When orthorhombic MgScPt (Cmcm) (under biaxial strain of -4.5% in the (001) plane) is calculated with MN12-SX, the theoretical bandgap is 0.00 eV. We ran DFT-PBEsol on cubic LiBC4P4 (P-43m) and found that its theoretical bandgap is 2.92 eV. We ran DFT-HSE06 on trigonal ordered SnS0.5Se0.5Te (P3m1) and found that its N(E) within ~0.2 eV of EF is 0.211 states/eV per atom. When monoclinic ordered Hg0.5Zn0.5Se0.5Te0.5 (Cc) is calculated with Stillinger-Weber (force field), the lowest zone-center optical phonon frequency (negative if imaginary) is 62.78 1/cm. We ran DFT-r2SCAN on tetragonal CaGa2SiN4 (I-42m) and found that its electron effective mass m* is 0.24 mₑ. When VMn3Ge2C2 (P3m1) is calculated with PBEsol+DMFT, the max. long-lived d moment (PM state) is 1.702 Bohr magnetons and the highest instantaneous on-site magnetic moment of the d electrons is 2.439 Bohr magnetons. We ran DFT-HSE06 on rhombohedral Lu3MoO6 (R-3) and found that its net magnetization is 0.30 μB per atom. We ran DFT-PBEsol on InAl6Sb7 (R3m) (remark: doubtful) and found that its static εr is 14.0.